Computed values

r2SCAN predicts that Mg1 Ni2 Zr1 (Fm-3m) (+0.75% shear deformation between [001] and [110]) has a DOS within ~0.2 eV of E_F of 0.688 states/eV per atom, a Fermi-surface average of v_F of 4.838 10⁵ m/s, a strain-induced change in total energy of 0.182 meV per atom and a tangential stress of 0.504 GPa.
MS1 gives C2 Sc3 (P-3m1) (at 15 GPa) a DOS within ~0.2 eV of E_F of 0.242 states/eV per atom.
r2SCAN gives Co1 Mo1 Ru2 (P4/mmm) (fixed TaRu2Co cell) a DOS within ~0.2 eV of E_F of 0.796 states/eV per atom, a Fermi-surface average of v_F of 4.345 10⁵ m/s, a spin polarization P close to the Fermi level of -23.97 %, a largest single-site spin moment (m_max) of 1.022 Bohr magnetons, an intraband plasma frequency ω_p (isotropic average) of 6.114 eV and a bare in-plane plasma frequency ω_p,ab of 6.028 eV.
PBEsol gives CdPbS2 (P4/mmm) a DOS within ~0.2 eV of E_F of 0.156 states/eV per atom and a Fermi-surface average of v_F of 6.385 10⁵ m/s.
MS-B86bl gives C3 Ti1 Zr2 (Immm) a DOS within ~0.2 eV of E_F of 0.144 states/eV per atom.
r2SCAN predicts that Ca2Co3Au (R-3m) (-2% biaxial strain in the (10-10) plane) has a DOS within ~0.2 eV of E_F of 0.616 states/eV per atom, a spin polarization P close to the Fermi level of -59.59 %, a largest single-site spin moment (m_max) of 1.668 Bohr magnetons, a strain-induced change in total energy of 6.880 meV per atom and a half-trace of the in-plane stress tensor (compression negative) of -3.249 GPa.
PBEsol predicts that Au2 Ga1 Mn1 (Fm-3m) (uniaxially strained by +2.4% along [110], zero transverse strain) has a DOS within ~0.2 eV of E_F of 0.415 states/eV per atom, a Fermi-surface average of v_F of 7.796 10⁵ m/s, a spin polarization P close to the Fermi level of -19.75 %, a largest single-site spin moment (m_max) of 3.895 Bohr magnetons and an axial stress under uniaxial loading (tensile positive) of 3.962 GPa.
TM gives Ca1 Ge1 La2 N1 (P4/mmm) a DOS within ~0.2 eV of E_F of 0.450 states/eV per atom.
HSE06 gives Ca1 Cd1 Ga1 Sr1 (F-43m) a DOS within ~0.2 eV of E_F of 0.502 states/eV per atom, a Fermi-surface average of v_F of 7.803 10⁵ m/s, a G_H of 19.35 GPa, an E_Hill of 48.22 GPa, a second-order elastic constant C11 of 45.38 GPa and a second-order elastic constant C12 of 24.76 GPa.
HSE06 predicts that SrMgAgSn2 (I-4m2) (+3% uniaxial strain along [001]) has a DOS within ~0.2 eV of E_F of 0.198 states/eV per atom, a strain-induced change in total energy of 5.980 meV per atom and an axial stress under uniaxial loading (tensile positive) of 2.338 GPa.
optB86b-vdW predicts that TaNb3C2N2 (P3m1) has a DOS within ~0.2 eV of E_F of 0.530 states/eV per atom.
optB88-vdW gives Cd3 Mg1 O4 (Pmmm) (fixed Ca3MgO4 cell) a DOS within ~0.2 eV of E_F of 0.094 states/eV per atom.
HSEsol predicts that Pb2GeSn (Pmm2) (at 1.5 GPa) has a DOS within ~0.2 eV of E_F of 0.158 states/eV per atom.
PBEsol predicts that As2 Ru3 (P-3m1) has a DOS within ~0.2 eV of E_F of 0.669 states/eV per atom.
r2SCAN predicts that C1 Hf1 N3 Ti3 (Pm-3m) has a DOS within ~0.2 eV of E_F of 0.345 states/eV per atom, a G_H of 204.8 GPa, an E_Hill of 495.7 GPa, a second-order elastic constant C11 of 617.9 GPa, a second-order elastic constant C12 of 119.1 GPa and a second-order elastic constant C44 of 179.4 GPa.
MS-B86bl gives Au1 Pt1 Ti6 (Pm-3) a DOS within ~0.2 eV of E_F of 1.096 states/eV per atom.
HISS predicts that Au1 In1 Sn1 (P63mc) has a DOS within ~0.2 eV of E_F of 0.378 states/eV per atom.
r2SCAN gives KNaCdSn (F-43m) a DOS within ~0.2 eV of E_F of 0.076 states/eV per atom.
rVV10 gives Mo1 S6 Ti1 W1 (P3m1) a DOS within ~0.2 eV of E_F of 0.218 states/eV per atom, a G_H of 31.64 GPa, an E_Hill of 79.72 GPa, a second-order elastic constant C11 of 190.8 GPa, a second-order elastic constant C12 of 58.10 GPa and a second-order elastic constant C13 of 14.67 GPa.
PBEsol gives Nb1 O6 Sr2 Ti1 (I4/m) a DOS within ~0.2 eV of E_F of 0.211 states/eV per atom, a G_H of 77.65 GPa, an E_Hill of 203.5 GPa, a second-order elastic constant C11 of 291.8 GPa, a second-order elastic constant C12 of 111.7 GPa and a second-order elastic constant C13 of 112.4 GPa.
LDA (VWN) predicts that Sb1 Ti1 V2 (P42/mmc) has a DOS within ~0.2 eV of E_F of 1.433 states/eV per atom.
AM05 predicts that Zr2TiAuN (P4/mmm) (on the lattice of Zr2VAuN) has a DOS within ~0.2 eV of E_F of 0.906 states/eV per atom, a spin polarization P close to the Fermi level of -6.57 % and a largest single-site spin moment (m_max) of 0.209 Bohr magnetons.
r2SCAN+D3(BJ)-ATM predicts that Mo7 Ta1 (Cmmm) has a DOS within ~0.2 eV of E_F of 0.532 states/eV per atom.
AM05 gives Ag1 Al6 La1 (P4/mmm) a DOS within ~0.2 eV of E_F of 0.276 states/eV per atom.
rSCAN predicts that hexagonal MoP (-3% (11-20) biaxial strain) has a DOS within ~0.2 eV of E_F of 0.405 states/eV per atom and a Fermi-surface average of v_F of 6.040 10⁵ m/s.
r2SCAN+SOC gives Ta1 Ti2 W2 (I4/mmm) a DOS within ~0.2 eV of E_F of 1.269 states/eV per atom.
r2SCAN gives Ta2 Ti1 W1 (P4/mmm) (fixed TiTa2Cr cell) a DOS within ~0.2 eV of E_F of 1.252 states/eV per atom and a Fermi-surface average of v_F of 4.287 10⁵ m/s.
HSE12s+SOC gives Al4 Pt2 Ru1 (R-3m) (+1% axial strain in the [0001] direction) a DOS within ~0.2 eV of E_F of 0.214 states/eV per atom, a strain-induced change in total energy of 1.157 meV per atom and an axial stress under uniaxial loading (tensile positive) of 2.521 GPa.
PBEsol gives Nb2Ti2C3 (R3m) (on the lattice of Nb2V2C3) a DOS within ~0.2 eV of E_F of 0.449 states/eV per atom.
HSE12s predicts that In1 Ru3 Y4 (P4/mmm) (fixed Sc4Ru3In cell) has a DOS within ~0.2 eV of E_F of 0.381 states/eV per atom.
HSE06 predicts that Al1 Ta1 Zn1 (P4/nmm) has a DOS within ~0.2 eV of E_F of 0.352 states/eV per atom.
HISS predicts that MgPtAl5 (P4/mmm) (remark: doubtful: the k-mesh, or the interpolation on it, may be too coarse) has a DOS within ~0.2 eV of E_F of 0.302 states/eV per atom.